Simulation summary

compound  symmetry  system  method  electronic density of states near the Fermi level (within about 0.4 eV) [states/eV per atom]
Sb₈Te₃  C2/m  -  HSE06+D3(BJ)  0.127
Ta-Pd compound Ta₃Pd  Pm3̄n  Au_Pd defect, site fraction 1/8  hybrid DFT (HSE06)  0.814
Ru-Rh compound RuRh₇  Fm3̄m  V_Rh⁰ defect (next to 10 Rh and 2 Ru), 32-atom supercell  SCAN  1.273
NbPd6Cu  P4/mmm  neutral Cu-on-Pd antisite (next to 4 Cu and 8 Pd), 32-atom cell  hybrid DFT (HSE06)  0.425